Crystal & Case & Method & Remark & Result \\
\hline
bare monoclinic HfO2(-111) & C atom (bonded to 3 H and C) of intact adsorbed Pt(MeCp)Me3, coverage 0.76 per nm² & PBEsol ΔSCF on r2SCAN+rVV10 geometries & its lab check passed, but had no case like this & core-level C 1s binding energy (from the vacuum level of the adsorbate-free surface, calibrated to one measured line) 290.30 eV \\
α-cristobalite SiO2(101) with 4.9 single silanols per nm² & C atom (in C2H7GaN; bonded to 2 H, C and Ga) of the adsorbed product of the step O-GaEt2* + NH3 → O-GaEt(NH2)* + C2H6 (earlier: GaEt3 binds at O-H and loses Et as C2H6), coverage 0.61 per nm² & PBEsol ΔSCF on r2SCAN+rVV10 geometries & its lab check passed, but had no case like this; the product may have lower forms & core-level C 1s binding energy (from the vacuum level of the adsorbate-free surface, calibrated to one measured line) 290.05 eV \\
ZrO$_2$($\bar{1}$11) (monoclinic, hydroxylated, bridging OH at 4.5 nm⁻²) & C atom (bonded to 2 O and C) of intact adsorbed EtCOOH, adsorbate coverage of 0.75 per nm² & PBEsol ΔSCF on r2SCAN+rVV10 geometries & its lab check passed, but had no case like this; at best metastable, as a reacted form is lower; a bond of the surface opens; less sure, as electrons probably drifted into a level that the hole pulls down & core-level C 1s binding energy (from the vacuum level of the adsorbate-free surface, calibrated to one measured line) 293.42 eV \\
hydroxylated wurtzite ZnO(10$\bar{1}$0) with 3.0 terminal OH, 3.0 bridging OH and 3.0 H$_2$O per nm² & C atom (in C6H18HfN3; bonded to 3 H and N; one of 6 alike) of the adsorbed product of the step O-H* + Hf(NMe2)4 → O-Hf(NMe2)3* + HNMe2, adsorbate coverage of 0.75 per nm² & r2SCAN ΔSCF on r2SCAN+rVV10 geometries & its lab check passed, but had no case like this; the product may have lower forms & core-level C 1s binding energy (from the vacuum level of the adsorbate-free surface, calibrated to one measured line) 289.90 eV \\
bare Cu(111) & C atom (bonded to 3 H and C; one of 3 alike) of intact adsorbed tBuOH, coverage 1.14 per nm² & r2SCAN ΔSCF on r2SCAN+rVV10 geometries & its lab check passed, but had no case like this; the hole is probably overscreened in this small cell & core-level C 1s binding energy (from the Fermi level, calibrated to one measured line) 284.89 eV \\
clean (0001)-oriented α-Al$_2$O$_3$ surface & C atom (in CO; bonded to O, and to Al of the surface) of the adsorbed product of the step CCTBA → CO* + C11H10Co2O5* (CCTBA dissociates at its Co-C bond), adsorbate coverage of 0.73 per nm² & HSE06 ΔSCF on r2SCAN+rVV10 geometries & its lab check passed, but had no case like this; the product may have lower forms; less sure, as electrons probably drifted into a level that the hole pulls down; functionals disagree widely & core-level C 1s binding energy (from the vacuum level of the adsorbate-free surface, calibrated to one measured line) 294.28 eV \\
Ru(0001), with a full layer of H in fcc hollows & C atom (bonded to 2 H, N and C; one of 2 alike) of intact adsorbed SiH3(NEt2), coverage 0.99 per nm² & RPBE ΔSCF on r2SCAN+rVV10 geometries & its lab check passed, but had no case like this & core-level C 1s binding energy (from the Fermi level, calibrated to one measured line) 285.56 eV \\
clean TiN(100) & C atom (in C4H10Al; bonded to 3 H and C; one of 2 alike) of the adsorbed product of the step AlEt3 → AlEt2* + Et*, adsorbate coverage of 0.86 per nm² & r2SCAN ΔSCF on r2SCAN+rVV10 geometries & its lab check passed, but had no case like this; the product may have lower forms; the hole is probably overscreened in this small cell & core-level C 1s binding energy (from the Fermi level, calibrated to one measured line) 285.46 eV \\